DFT results

As measured, TeO2 (Pbca) has a density of 5.751 g/cm³ (tellurite, 298 K, X-ray cell volume). As measured, TeO2 (P41212) has a cohesive energy of 3.57 eV per atom (heats of formation). Within r2SCAN meta-GGA, beta-tellurium dioxide (Pbca, orthorhombic) is found to have a D_calc of 5.55 g/cc, a decomposition energy ΔE_d (compound minus competing phases) of -63 meV atom⁻¹ and a cohesive energy E_c of 3.71 eV/atom.
Sc2PtAuSb2 (scandium platinum gold antimonide) (P-4m2, tetragonal) was studied in r2SCAN meta-GGA, where its D_calc equals 9.01 g/cc, its decomposition energy ΔE_d (compound minus competing phases) equals 107 meV atom⁻¹, its cohesive energy E_c equals 4.66 eV/atom and its electronic density of states at the Fermi level N(E_F) equals 0.60 per eV per atom.
TiMoH3 (titanium molybdenum hydride) (P4/nmm, tetragonal) was studied in r2SCAN meta-GGA, where its D_calc equals 6.11 g/cc, its decomposition energy ΔE_d (compound minus competing phases) equals 16 meV atom⁻¹, its cohesive energy E_c equals 3.78 eV/atom and its electronic density of states at the Fermi level N(E_F) equals 0.37 per eV per atom.
Within r2SCAN+rVV10, boron monosulfide (C2/m, monoclinic) is found to have a D_calc of 2.48 g/cc, a decomposition energy ΔE_d (compound minus competing phases) of -48 meV atom⁻¹ and a cohesive energy E_c of 5.18 eV/atom.
Within r2SCAN meta-GGA, Y2ON (P-6m2, hexagonal) is found to have a D_calc of 5.16 g/cc, a decomposition energy ΔE_d (compound minus competing phases) of 190 meV atom⁻¹ and a cohesive energy E_c of 6.39 eV/atom.
Within r2SCAN+rVV10, NaSmSe2 (R3m) is found to have a D_calc of 5.10 g/cc and a decomposition energy ΔE_d (compound minus competing phases) of 51 meV atom⁻¹.
Ca2MnZnSb2F2 (Pccm, orthorhombic) was studied in r2SCAN meta-GGA, where its D_calc equals 5.02 g/cc, its decomposition energy ΔE_d (compound minus competing phases) equals 23 meV atom⁻¹ and its cohesive energy E_c equals 3.91 eV/atom.
Within r2SCAN+D4, Ac2CCl2 (R-3m, rhombohedral) is found to have a D_calc of 6.23 g/cc and a decomposition energy ΔE_d (compound minus competing phases) of 158 meV atom⁻¹.
Within r2SCAN+rVV10, Rb2Sn2O3 (rubidium tin oxide) (R-3m, rhombohedral) is found to have a D_calc of 4.78 g/cc, a decomposition energy ΔE_d (compound minus competing phases) of -53 meV atom⁻¹ and a cohesive energy E_c of 4.07 eV/atom.
Within r2SCAN meta-GGA, BaSmMn2O6 (barium samarium manganese oxide) (Imm2, orthorhombic) is found to have a D_calc of 7.00 g/cc and an electronic density of states at the Fermi level N(E_F) of 0.13 per eV per atom.
TiTaH3 (titanium tantalum hydride) (Cmmm, orthorhombic) was studied in r2SCAN meta-GGA, where its D_calc equals 9.07 g/cc, its decomposition energy ΔE_d (compound minus competing phases) equals 74 meV atom⁻¹, its cohesive energy E_c equals 4.27 eV/atom and its electronic density of states at the Fermi level N(E_F) equals 0.19 per eV per atom.
intermetallic Li2Mg2In (R-3m, rhombohedral) was studied in DFT (PBEsol), where its D_calc equals 2.95 g/cc and its electronic density of states at the Fermi level N(E_F) equals 0.23 per eV per atom.
In the lab, PdSe2 (distorted pyrite-type orthorhombic, Pbca) shows a density of 6.77 g/cm³. Within r2SCAN meta-GGA, pyrite-type palladium diselenide is found to have a D_calc of 7.24 g/cc, a decomposition energy ΔE_d (compound minus competing phases) of 43 meV atom⁻¹, a cohesive energy E_c of 3.33 eV/atom and an electronic density of states at the Fermi level N(E_F) of 0.60 per eV per atom.
Within r2SCAN meta-GGA, NaGaF4 (sodium gallium fluoride) (Cmc2_1, orthorhombic) is found to have a D_calc of 3.68 g/cc and a cohesive energy E_c of 4.21 eV/atom.
Sn3TeSe5 (P31m, trigonal) was studied in r2SCAN+rVV10, where its D_calc equals 5.90 g/cc, its decomposition energy ΔE_d (compound minus competing phases) equals 18 meV atom⁻¹ and its cohesive energy E_c equals 3.32 eV/atom.
As measured, Ta3Si (PTi3 type, P42/n) has a density of 14.11 g/cm³. A15 Ta3Si (Pm-3n, cubic) was studied in r2SCAN meta-GGA, where its D_calc equals 14.31 g/cc, its cohesive energy E_c equals 7.44 eV/atom and its electronic density of states at the Fermi level N(E_F) equals 1.154 per eV per atom.